Calculated properties

Formula & Case & Functional & Remark & Result \\
\hline
gas-phase reaction GeMe3(NEt2) → GeMe2(NEt2) + Me & - & PBE0-D3(BJ) & - & d_reactant(Ge-C), leaving ligand 1.957 angstrom; total Wiberg-Mayer bond index to the leaving ligand 0.87; relaxed force constant of the bond that breaks 246 N/m; Bader charge of the leaving ligand in the reactant -0.41 e; electronic bond dissociation energy without fragment relaxation 361 kJ mol⁻¹ \\
Co(0001) under 1.5% of biaxial tension & - & r²SCAN+rVV10 & - & E_vac − EF 5.02 eV \\
amorphous In-Zn-O (In:Zn = 1:2) containing one interstitial O2 molecule & - & HSE06 (relaxed in HSE06) & a learned potential made the glass; not checked against measurements, and a related check on crystals missed & standard deviation of the (0/-2) charge transition level across sites adjacent to voids 0.11 eV; standard deviation of the (0/-1) charge transition level across sites adjacent to voids 0.16 eV; standard deviation of the (-1/-2) charge transition level across sites adjacent to voids 0.29 eV \\
fluorinated β-Ga2O3(010), with 11.6 F per nm² & reaction Ga* + F* + CH4(g) → Ga(CH3)* + HF(g) at a top Ga atom (originally bonded to 3 F and 2 O), 1.37 nm² cell & RPBE//r²SCAN+rVV10 & not checked against measurements; the surface is metastable, as it has a lower form & ΔE of ligand uptake 0.57 eV \\